DFT results

According to vdW-DF3-opt1, ordered Li<sub>2</sub>PbSn<sub>0.5</sub>Ge<sub>0.5</sub>S<sub>2</sub>Se<sub>2</sub> (space group P2, monoclinic) has a calculated band gap of 1.59 eV.

According to DFT-PBEsol, C<sub>2</sub>NTaTi<sub>2</sub> (space group P-3m1, trigonal) has a calculated band gap of 0.00 eV.

According to HISS, the (010) face of AlCo<sub>2</sub>Zr<sub>2</sub> (space group Immm, orthorhombic) (t<sub>film</sub> = 13.0 Å) has a calculated band gap of 0.00 eV.

At the DFT-PBEsol level, a (010) thin film of B<sub>2</sub>CaIr<sub>2</sub> (thickness of about 9 Å, with substitution of the outermost Ca by Sr) shows a calculated band gap of 0.00 eV.

According to DFT-PBEsol, BiKSSe (space group Cm, monoclinic) has a calculated band gap of 1.21 eV.

At the HISS level, CdO<sub>6</sub>SnW (space group P4<sub>2</sub>nm, tetragonal) shows a calculated band gap of 4.47 eV.

According to DFT-HSE06, the (100) face of Cu<sub>2</sub>La<sub>3</sub>Zn<sub>7</sub> (space group C2/m, monoclinic) (t<sub>film</sub> = 4.4 Å) has a calculated band gap of 0.00 eV.

At the vdW-DF3-opt2 level, a (100) film of MgZrSb (about 11 Å thick (on the ordered crystal's own axes), with Zn for the outermost Mg) shows a calculated band gap of 0.00 eV.

When bulk In2Se4Zn (defect chalcopyrite, I-4) is measured, the band gap is 1.82 eV (298 K). At the HSE06+D3(BJ) level, a two-dimensional (2D) nanosheet of In<sub>2</sub>Se<sub>4</sub>Zn (space group P3m1, trigonal) (number of layers: 1) (remark: doubtful: the run may have ended in a false, metastable or unconverged electronic or spin state) shows a calculated band gap of 0.24 eV.

At the DFT (LDA) level, KLaSSe (space group R3m, rhombohedral) shows a calculated band gap of 2.25 eV.

At the DFT-HSE06 level, the (001) face of CaSr<sub>8</sub> (space group I4/mmm, tetragonal) (t<sub>film</sub> = 11.8 Å) shows a calculated band gap of 0.00 eV.

According to DFT-r2SCAN, ordered NaNbSe<sub>1.5</sub>S<sub>0.5</sub> (space group P3m1, trigonal) has a calculated band gap of 0.70 eV.

According to DFT-HSE06, a (010) thin film of Hf<sub>2</sub>SiZn (~9 Å thick, indexed on the ordered crystal's axes) has a calculated band gap of 0.00 eV.

According to DFT-HSE06, the (100) surface of PbTe2 (space group I4/mcm) (3.4 Å film) has a calculated band gap of 0.00 eV.

According to DFT-HSE06, the (110) face of GaIr<sub>2</sub>Zn (space group P4/mmm, tetragonal) (t<sub>film</sub> = 10.6 Å) has a calculated band gap of 0.00 eV.

According to DFT-HSE06, BaSiSr (space group F-43m, cubic) has a calculated band gap of 0.60 eV.